Computed values

Compound; System; Theory; Remark; d_1,2 (cation layers numbered from the higher-E_vac surface) [angstrom]; d_2,3 (cation layers numbered from the higher-E_vac surface) [angstrom]; d_3,4 (cation layers numbered from the higher-E_vac surface) [angstrom]; d_4,5 (cation layers numbered from the higher-E_vac surface) [angstrom]; d_5,6 (cation layers numbered from the higher-E_vac surface) [angstrom]; d_6,7 (cation layers numbered from the higher-E_vac surface) [angstrom]
isolated slab with 8 metal-atom layers built from bulk P21/c Hf0.5Zr0.5O2 in the (011) orientation; Hf/Zr alternating plane by plane, after adsorption of 3 H2O per side per 38 Å² cell; r²SCAN+rVV10; "not checked against measurements; sensitive to the arrangement of H"; 1.608; 2.110; 1.581; 2.125; 1.581; 2.108